## Hf (single atom) / free-standing pristine 1L 1H-MoS2, at its most stable site
r²SCAN+rVV10 results
remark: a lower state that displaces an atom of the sheet isn't counted
distance from the sheet's mid-plane: 2.52 Å
Bader charge of Hf: 1.58 e
Hirshfeld moment of Hf: 0.50 μB
net spin moment: 2 μB
shortest Hf-S distance: 2.29 Å
shortest Hf-Mo distance: 2.70 Å

## single Ni atom on suspended pristine single-layer h-BN, 6% biaxial tension applied, at its adsorption site
r²SCAN+rVV10 results
remark: this method missed its lab check
distance from the sheet's mid-plane: 1.72 Å

## one Li atom on free-standing monolayer 1H-MoS2 with one Mo vacancy, at the transition state for passing through
r²SCAN+rVV10 results
distance from the sheet's mid-plane: 1.94 Å
Bader charge of Li: 0.87 e
Hirshfeld moment of Li: 0.00 μB
net spin moment: 1 μB
shortest Li-S distance: 2.21 Å
deformation energy of the sheet: 0.45 eV

## Pt (single atom) / free-standing pristine 1L 1H-NbS2, TS for passing through the sheet
rev-vdW-DF2 results
distance from the sheet's mid-plane: 1.16 Å
Bader charge of Pt: -0.20 e
Hirshfeld moment of Pt: 0.00 μB
net spin moment: 0 μB
shortest Pt-S distance: 2.30 Å
shortest Pt-Nb distance: 2.58 Å

## single K atom on freestanding monolayer h-BN with a divacancy, TS for passing through the sheet
r²SCAN+rVV10 results
distance from the sheet's mid-plane: 0.00 Å
Bader charge of K: 0.75 e
Hirshfeld moment of K: 0.07 μB
net spin moment: 1 μB
shortest K-N distance: 2.18 Å
shortest K-B distance: 2.52 Å

## one Ga atom on free-standing graphene with a single C vacancy whose 3 rim atoms are replaced by N, where it lands
r²SCAN+rVV10 results
remark: this method missed its lab check
distance from the sheet's mid-plane: 1.58 Å

## Sb (single atom) / free-standing pristine 1L 1H-WSe2, at its adsorption site
r²SCAN+rVV10 results
remark: this method missed its lab check
distance from the sheet's mid-plane: 4.81 Å

## one Mn atom on free-standing pristine monolayer 1T-TiS2, where it lands
r²SCAN+rVV10 results
remark: this method missed its lab check
distance from the sheet's mid-plane: 2.40 Å

## single-atom Rh on a free-standing graphene monolayer with a C divacancy, at its adsorption site
r²SCAN+rVV10 results
remark: this method missed its lab check
distance from the sheet's mid-plane: 0.78 Å